First-principles data

compound	space group	system	functional	remark	result
monoclinic HZO (HfZrO4)	P21	interstitial Zn atom, an ordered alloy	DD-RSH-CAM	this charge state isn't settled	distance from the Zn atom to its nearest neighbour, O (charge +2) 1.90 Å; distance from the Zn atom to its nearest neighbour, O (charge 0) 1.99 Å; distance from the Zn atom to its nearest neighbour, O (charge -1) 1.99 Å; distance from the Zn atom to its nearest neighbour, O (charge -2) 1.99 Å
ferroelectric lithium niobate	-	substitutional Zn on the Nb site	DD-RSH-CAM	-	distance from the Zn atom to its nearest neighbour, O (charge 0) 1.92 Å; displacement of the Zn atom from the lattice site (charge 0) 0.58 Å; distance from the Zn atom to its nearest neighbour, O (charge -3) 2.01 Å; displacement of the Zn atom from the lattice site (charge -3) 0.01 Å
tetragonal PbTiO3	P4mm	Zn on Pb's site	r²SCAN	-	distance from the Zn atom to its nearest neighbour, O (charge +1) 1.89 Å; displacement of the Zn atom from the lattice site (charge +1) 1.21 Å; distance from the Zn atom to its nearest neighbour, O (charge 0) 2.00 Å; displacement of the Zn atom from the lattice site (charge 0) 0.94 Å
YAG (YAG)	-	substitutional Zn on the Y site	HSE06	-	distance from the Zn atom to its nearest neighbour, O (charge +2) 2.02 Å; displacement of the Zn atom from the lattice site (charge +2) 0.61 Å; distance from the Zn atom to its nearest neighbour, O (charge +1) 2.03 Å; displacement of the Zn atom from the lattice site (charge +1) 0.62 Å; distance from the Zn atom to its nearest neighbour, O (charge 0) 2.07 Å; displacement of the Zn atom from the lattice site (charge 0) 0.53 Å